* amorphous oxide of In and Zn in the atomic ratio 1:5, O atom (bonded to 4 Zn; 2.72 Å from the defect) at an O vacancy (charge +2; the missing O was bonded to 4 Zn; nearest metals Zn at 1.7 Å, Zn at 2.4 Å, Zn at 2.7 Å, Zn at 2.9 Å and In at 3.1 Å): r2SCAN meta-GGA (remark: not checked against measurements; a learned potential made the glass; includes a lasting rearrangement of the glass; without the cell's charged background, about 0.2 eV higher per unit of positive charge; with the core hole its sign may differ) initial-state O 1s binding-energy shift (relative to its element's mean in the defect-free film) -0.34 eV, initial-state O 1s binding-energy shift (relative to the same atom without the defect) 0.03 eV
* amorphous Ga-Zn oxide (Ga:Zn = 1:2), O atom (bonded to 2 Ga and 2 Zn; 2.69 Å from the defect) at an O vacancy (charge +2; the missing O was bonded to 1 Ga and 3 Zn; nearest metals Zn at 2.1 Å, Ga at 2.3 Å, Zn at 2.5 Å, Zn at 2.7 Å and Zn at 2.9 Å): r2SCAN meta-GGA (remark: not checked against measurements; a learned potential made the glass; includes a lasting rearrangement of the glass; without the cell's charged background, about 0.2 eV higher per unit of positive charge; with the core hole its sign may differ) initial-state O 1s binding-energy shift (relative to its element's mean in the defect-free film) 1.16 eV, initial-state O 1s binding-energy shift (relative to the same atom without the defect) 0.34 eV
* amorphous In-Ga-Zn oxide (In:Ga:Zn = 3:1:1), O atom (bonded to 4 In; 3.23 Å from the defect) at an O vacancy with one H 2.9 Å away (charge -1; as H on metal; the missing O was bonded to 2 In, 1 Ga and 1 Zn; the metals nearest to the vacant site are In at 1.4 Å, Ga at 1.7 Å, In at 2.5 Å, Zn at 2.5 Å and In at 3.6 Å): r2SCAN meta-GGA (remark: not checked against measurements; a learned potential made the glass; metals trap two of the electrons, and in HSE06 such forms are almost never as stable as charge +1; without the cell's charged background, about 0.2 eV higher per unit of positive charge; with the core hole its sign may differ) initial-state O 1s binding-energy shift (relative to its element's mean in the defect-free film) -0.37 eV, initial-state O 1s binding-energy shift (relative to the same atom without the defect) -0.18 eV
* amorphous Ga-Zn oxide (Ga:Zn = 5:1), O atom (bonded to 2 Ga and 1 Zn; to 3 Ga and 1 Zn without the defect; 3.80 Å from the defect) at an O vacancy holding two H (charge 0; as two H on metals; the missing O was bonded to 3 Ga; nearest metals Ga at 1.9 Å, Ga at 2.1 Å, Ga at 2.6 Å, Ga at 3.0 Å and Ga at 3.4 Å): r2SCAN meta-GGA (remark: not checked against measurements; a learned potential made the glass; with the core hole its sign may differ) initial-state O 1s binding-energy shift (relative to its element's mean in the defect-free film) 0.24 eV, initial-state O 1s binding-energy shift (relative to the same atom without the defect) -0.13 eV
* In-Ga-Zn oxide (amorphous, 2:3:1 metal atomic ratio), O atom (of a hydroxyl; neighbours Zn at 2.08 Å (which has 5 O), In at 2.23 Å (6 O), In at 2.28 Å (7 O); H at 0.973 Å; 0.97 Å from the defect) at interstitial H (charge +1; as a hydroxyl; nearest metals Zn at 2.5 Å, In at 2.7 Å, Zn at 2.7 Å, In at 2.8 Å and Ga at 3.1 Å): r2SCAN meta-GGA (remark: not checked against measurements; a learned potential made the glass; includes a lasting rearrangement of the glass; without the cell's charged background, about 0.2 eV higher per unit of positive charge; with the core hole its sign may differ) initial-state O 1s binding-energy shift (relative to its element's mean in the defect-free film) 0.54 eV, initial-state O 1s binding-energy shift (relative to the same atom without the defect) 0.95 eV
* amorphous oxide of In and Zn in the atomic ratio 2:1, O atom (bonded to 4 In; 3.71 Å from the defect) at interstitial H (charge -1; as a hydroxyl; nearest metals Zn at 2.4 Å, Zn at 2.5 Å, In at 2.7 Å, In at 2.8 Å and In at 3.0 Å): r2SCAN meta-GGA (remark: not checked against measurements; a learned potential made the glass; metals trap two of the electrons, and in HSE06 such forms are almost never as stable as charge +1; includes a lasting rearrangement of the glass; without the cell's charged background, about 0.2 eV higher per unit of positive charge; with the core hole its sign may differ) initial-state O 1s binding-energy shift (relative to its element's mean in the defect-free film) -0.10 eV, initial-state O 1s binding-energy shift (relative to the same atom without the defect) 0.12 eV
* In-Ga-Zn oxide (amorphous, 1:4:1 metal atomic ratio), O atom (bonded to 2 In and 2 Ga; to 1 In, 2 Ga and 1 Zn without the defect; 3.00 Å from the defect) at an O vacancy (charge 0; the missing O was bonded to 1 In and 2 Ga; nearest metals In at 1.2 Å, Ga at 1.6 Å, Ga at 3.2 Å, Ga at 3.3 Å and Ga at 3.4 Å): r2SCAN meta-GGA (remark: not checked against measurements; a learned potential made the glass; includes a lasting rearrangement of the glass; with the core hole its sign may differ) initial-state O 1s binding-energy shift (relative to its element's mean in the defect-free film) -0.09 eV, initial-state O 1s binding-energy shift (relative to the same atom without the defect) -0.43 eV
* In-Ga-Zn oxide (amorphous, 1:3:6 metal atomic ratio), O atom (bonded to 4 Zn; 3.01 Å from the defect) at an O vacancy with one H 2.3 Å away (charge -1; as H on metal; the missing O was bonded to 1 Ga and 3 Zn; the metals nearest to the vacant site are Ga at 1.5 Å, Zn at 1.7 Å, Zn at 1.7 Å, Zn at 2.6 Å and In at 3.4 Å): r2SCAN meta-GGA (remark: not checked against measurements; a learned potential made the glass; metals trap two of the electrons, and in HSE06 such forms are almost never as stable as charge +1; without the cell's charged background, about 0.2 eV higher per unit of positive charge; with the core hole its sign may differ) initial-state O 1s binding-energy shift (relative to its element's mean in the defect-free film) -0.12 eV, initial-state O 1s binding-energy shift (relative to the same atom without the defect) 0.25 eV
* In-Ga-Zn oxide (amorphous, 5:1:3 metal atomic ratio), O vacancy holding one H (charge +1): r2SCAN meta-GGA (remark: not checked against measurements; a learned potential made the glass; without the cell's charged background, about 0.2 eV higher per unit of positive charge; with the core hole its sign may differ; some sites aren't minima in HSE06; some sites include a lasting rearrangement of the glass) initial-state O 1s binding-energy shift (averaged over the O within 4 Å of the defect, relative to the same atoms without it, mean over 18 sites) 0.07 eV, initial-state O 1s binding-energy shift (averaged over the O within 4 Å of the defect, relative to the same atoms without it, lowest of 18 sites) -0.11 eV, initial-state O 1s binding-energy shift (averaged over the O within 4 Å of the defect, relative to the same atoms without it, highest of 18 sites) 0.18 eV
* amorphous oxide of In and Ga in the atomic ratio 3:1, O atom (bonded to 3 In and 1 Ga; 3.43 Å from the defect) at an O vacancy holding one H (charge -1; as H on metal; the missing O was bonded to 3 In and 1 Ga; nearest metals In at 1.9 Å, In at 2.0 Å, Ga at 2.1 Å, In at 2.7 Å and Ga at 3.7 Å): r2SCAN meta-GGA (remark: not checked against measurements; a learned potential made the glass; it may ionize in a larger cell; metals trap two of the electrons, and in HSE06 such forms are almost never as stable as charge +1; without the cell's charged background, about 0.2 eV higher per unit of positive charge; with the core hole its sign may differ) initial-state O 1s binding-energy shift (relative to its element's mean in the defect-free film) 0.34 eV, initial-state O 1s binding-energy shift (relative to the same atom without the defect) 0.05 eV
* amorphous oxide of In and Zn in the atomic ratio 1:2, O atom (bonded to 1 In and 3 Zn; 3.05 Å from the defect) at an O vacancy (charge 0; the missing O was bonded to 2 In and 1 Zn; nearest metals In at 1.6 Å, Zn at 1.6 Å, In at 2.1 Å, Zn at 2.9 Å and Zn at 3.2 Å): r2SCAN meta-GGA (remark: not checked against measurements; a learned potential made the glass; with the core hole its sign may differ) initial-state O 1s binding-energy shift (relative to its element's mean in the defect-free film) 0.24 eV, initial-state O 1s binding-energy shift (relative to the same atom without the defect) 0.06 eV
* amorphous In-Ga-Zn oxide (In:Ga:Zn = 2:1:1), O atom (bonded to 1 Ga and 3 Zn; 3.23 Å from the defect) at interstitial H (charge +1; as a hydroxyl; nearest metals Ga at 2.4 Å, Ga at 2.6 Å, Ga at 2.8 Å, In at 3.1 Å and Zn at 3.1 Å): r2SCAN meta-GGA (remark: not checked against measurements; a learned potential made the glass; without the cell's charged background, about 0.2 eV higher per unit of positive charge; with the core hole its sign may differ) initial-state O 1s binding-energy shift (relative to its element's mean in the defect-free film) 0.11 eV, initial-state O 1s binding-energy shift (relative to the same atom without the defect) 0.03 eV
* amorphous oxide of Ga and Zn in the atomic ratio 2:1, O atom (bonded to 1 Ga and 2 Zn; 3.02 Å from the defect) at an O vacancy (charge 0; the missing O was bonded to 2 Ga and 1 Zn; nearest metals Ga at 1.4 Å, Zn at 1.7 Å, Ga at 1.8 Å, Zn at 3.3 Å and Ga at 3.5 Å): r2SCAN meta-GGA (remark: not checked against measurements; a learned potential made the glass; with the core hole its sign may differ) initial-state O 1s binding-energy shift (relative to its element's mean in the defect-free film) -0.41 eV, initial-state O 1s binding-energy shift (relative to the same atom without the defect) -0.02 eV
* amorphous In-Ga-Zn oxide (In:Ga:Zn = 4:1:1), O atom (neighbours Ga at 1.85 Å (which has 4 O), In at 2.10 Å (4 O), In at 2.49 Å (6 O)), defect-free, quenched sample 7: r2SCAN meta-GGA (remark: not checked against measurements; a learned potential made the glass) initial-state O 1s binding-energy shift (relative to its element's mean in the defect-free film) 0.17 eV
* amorphous oxide of In and Zn in the atomic ratio 1:3, O atom (bonded to 1 In and 3 Zn; 3.37 Å from the defect) at interstitial H (charge -1; as a hydroxyl; nearest metals Zn at 2.4 Å, Zn at 2.4 Å, Zn at 2.7 Å, Zn at 2.8 Å and Zn at 2.9 Å): r2SCAN meta-GGA (remark: not checked against measurements; a learned potential made the glass; it may ionize in a larger cell; metals trap two of the electrons, and in HSE06 such forms are almost never as stable as charge +1; includes a lasting rearrangement of the glass; without the cell's charged background, about 0.2 eV higher per unit of positive charge; with the core hole its sign may differ) initial-state O 1s binding-energy shift (relative to its element's mean in the defect-free film) 0.16 eV, initial-state O 1s binding-energy shift (relative to the same atom without the defect) -0.05 eV
* amorphous oxide of In and Ga in the atomic ratio 2:1, O atom (bonded to 3 In and 1 Ga; 3.43 Å from the defect) at an O vacancy holding one H (charge -1; as H on metal; the missing O was bonded to 2 In and 2 Ga; nearest metals In at 1.6 Å, In at 2.0 Å, Ga at 2.2 Å, Ga at 3.0 Å and Ga at 3.3 Å): r2SCAN meta-GGA (remark: not checked against measurements; a learned potential made the glass; it may ionize in a larger cell; metals trap two of the electrons, and in HSE06 such forms are almost never as stable as charge +1; includes a lasting rearrangement of the glass; without the cell's charged background, about 0.2 eV higher per unit of positive charge; with the core hole its sign may differ) initial-state O 1s binding-energy shift (relative to its element's mean in the defect-free film) 0.07 eV, initial-state O 1s binding-energy shift (relative to the same atom without the defect) 0.13 eV
* amorphous oxide of Ga and Zn in the atomic ratio 1:1, O atom (bonded to 1 Ga and 3 Zn; 3.08 Å from the defect) at interstitial H (charge +1; as a hydroxyl; nearest metals Zn at 2.4 Å, Zn at 2.4 Å, Zn at 2.4 Å, Zn at 2.7 Å and Ga at 2.7 Å): r2SCAN meta-GGA (remark: not checked against measurements; a learned potential made the glass; without the cell's charged background, about 0.2 eV higher per unit of positive charge; with the core hole its sign may differ) initial-state O 1s binding-energy shift (relative to its element's mean in the defect-free film) 0.21 eV, initial-state O 1s binding-energy shift (relative to the same atom without the defect) -0.05 eV
* a-InGaZnO4 at a low density of 5.53 g/cm³, O atom (bonded to 3 In; 2.94 Å from the defect) at an O vacancy with one H 3.2 Å away (charge -1; as H on metal; the missing O was bonded to 3 In and 1 Ga; the metals nearest to the vacant site are Zn at 1.4 Å, In at 1.8 Å, In at 2.3 Å, Ga at 3.0 Å and Ga at 3.5 Å): r2SCAN meta-GGA (remark: not checked against measurements; a learned potential made the glass; metals trap two of the electrons, and in HSE06 such forms are almost never as stable as charge +1; includes a lasting rearrangement of the glass; without the cell's charged background, about 0.2 eV higher per unit of positive charge; with the core hole its sign may differ) initial-state O 1s binding-energy shift (relative to its element's mean in the defect-free film) -0.53 eV, initial-state O 1s binding-energy shift (relative to the same atom without the defect) -0.13 eV
* amorphous oxide of Ga and Zn in the atomic ratio 1:5, O atom (bonded to 1 Ga and 3 Zn; 3.10 Å from the defect) at an O vacancy (charge 0; the missing O was bonded to 4 Zn; nearest metals Zn at 1.5 Å, Zn at 1.8 Å, Zn at 1.9 Å, Zn at 2.5 Å and Zn at 3.3 Å): r2SCAN meta-GGA (remark: not checked against measurements; a learned potential made the glass; with the core hole its sign may differ) initial-state O 1s binding-energy shift (relative to its element's mean in the defect-free film) 0.18 eV, initial-state O 1s binding-energy shift (relative to the same atom without the defect) 0.04 eV
* amorphous In-Ga-Zn oxide (In:Ga:Zn = 5:1:6), O atom (bonded to 1 In, 1 Ga and 1 Zn; 2.82 Å from the defect) at an O vacancy holding one H (charge +1; as H on metal; the missing O was bonded to 4 Zn; nearest metals Zn at 1.9 Å, Zn at 1.9 Å, Zn at 1.9 Å, Zn at 2.2 Å and Ga at 3.4 Å): r2SCAN meta-GGA (remark: not checked against measurements; a learned potential made the glass; without the cell's charged background, about 0.2 eV higher per unit of positive charge; with the core hole its sign may differ) initial-state O 1s binding-energy shift (relative to its element's mean in the defect-free film) 0.62 eV, initial-state O 1s binding-energy shift (relative to the same atom without the defect) 0.18 eV
* amorphous oxide of In and Ga in the atomic ratio 1:1, O atom (bonded to 1 In and 2 Ga; 3.19 Å from the defect) at an O vacancy holding two H (charge +2; as one H on metal and a hydroxyl; the missing O was bonded to 3 Ga; nearest metals Ga at 1.9 Å, Ga at 2.0 Å, Ga at 2.4 Å, In at 3.3 Å and Ga at 3.3 Å): r2SCAN meta-GGA (remark: not checked against measurements; a learned potential made the glass; without the cell's charged background, about 0.2 eV higher per unit of positive charge; with the core hole its sign may differ) initial-state O 1s binding-energy shift (relative to its element's mean in the defect-free film) -0.26 eV, initial-state O 1s binding-energy shift (relative to the same atom without the defect) 0.07 eV
* amorphous Ga2O3 (a-Ga2O3), O vacancy holding one H (charge +1): r2SCAN meta-GGA (remark: not checked against measurements; a learned potential made the glass; without the cell's charged background, about 0.2 eV higher per unit of positive charge; with the core hole its sign may differ; some sites include a lasting rearrangement of the glass) initial-state O 1s binding-energy shift (averaged over the O within 4 Å of the defect, relative to the same atoms without it, mean over 24 sites) 0.15 eV, initial-state O 1s binding-energy shift (averaged over the O within 4 Å of the defect, relative to the same atoms without it, lowest of 24 sites) -0.06 eV, initial-state O 1s binding-energy shift (averaged over the O within 4 Å of the defect, relative to the same atoms without it, highest of 24 sites) 0.30 eV
* amorphous In2O3 (a-In2O3), O atom (bonded to 3 In; 2.82 Å from the defect) at an O vacancy (charge 0; the missing O was bonded to 4 In; nearest metals In at 1.9 Å, In at 2.0 Å, In at 2.4 Å, In at 2.5 Å and In at 3.6 Å): r2SCAN meta-GGA (remark: not checked against measurements; a learned potential made the glass; it may ionize in a larger cell; with the core hole its sign may differ) initial-state O 1s binding-energy shift (relative to its element's mean in the defect-free film) -0.14 eV, initial-state O 1s binding-energy shift (relative to the same atom without the defect) 0.29 eV
* In-Ga-Zn oxide (amorphous, 3:2:1 metal atomic ratio), O atom (bonded to 3 In and 1 Zn; 2.95 Å from the defect) at an O vacancy (charge +2; the missing O was bonded to 1 In and 2 Ga; nearest metals Ga at 1.7 Å, In at 2.4 Å, Ga at 2.9 Å, Ga at 3.0 Å and In at 3.4 Å): r2SCAN meta-GGA (remark: not checked against measurements; a learned potential made the glass; includes a lasting rearrangement of the glass; without the cell's charged background, about 0.2 eV higher per unit of positive charge; with the core hole its sign may differ) initial-state O 1s binding-energy shift (relative to its element's mean in the defect-free film) 0.81 eV, initial-state O 1s binding-energy shift (relative to the same atom without the defect) 0.23 eV
* amorphous In-Ga-Zn oxide (In:Ga:Zn = 10:1:1), O atom (bonded to 2 In and 2 Zn; 2.64 Å from the defect) at an O vacancy (charge +2; the missing O was bonded to 2 In and 1 Zn; nearest metals Zn at 1.9 Å, In at 2.2 Å, In at 2.3 Å, In at 3.2 Å and In at 3.5 Å): r2SCAN meta-GGA (remark: not checked against measurements; a learned potential made the glass; without the cell's charged background, about 0.2 eV higher per unit of positive charge; with the core hole its sign may differ) initial-state O 1s binding-energy shift (relative to its element's mean in the defect-free film) 0.52 eV, initial-state O 1s binding-energy shift (relative to the same atom without the defect) 0.76 eV
* amorphous oxide of In and Ga in the atomic ratio 1:2, O atom (bonded to 4 Ga; 3.87 Å from the defect) at an O vacancy (charge +2; the missing O was bonded to 3 Ga; nearest metals Ga at 1.9 Å, Ga at 2.2 Å, Ga at 2.6 Å, In at 2.8 Å and Ga at 3.1 Å): r2SCAN meta-GGA (remark: not checked against measurements; a learned potential made the glass; includes a lasting rearrangement of the glass; without the cell's charged background, about 0.2 eV higher per unit of positive charge; with the core hole its sign may differ) initial-state O 1s binding-energy shift (relative to its element's mean in the defect-free film) 0.58 eV, initial-state O 1s binding-energy shift (relative to the same atom without the defect) 0.13 eV
* amorphous In-Zn oxide (In:Zn = 5:1), O atom (bonded to 3 In and 1 Zn; 2.97 Å from the defect) at an O vacancy (charge +2; the missing O was bonded to 4 In; nearest metals In at 2.2 Å, In at 2.2 Å, In at 2.4 Å, In at 2.4 Å and In at 3.0 Å): r2SCAN meta-GGA (remark: not checked against measurements; a learned potential made the glass; without the cell's charged background, about 0.2 eV higher per unit of positive charge; with the core hole its sign may differ) initial-state O 1s binding-energy shift (relative to its element's mean in the defect-free film) 0.21 eV, initial-state O 1s binding-energy shift (relative to the same atom without the defect) 0.16 eV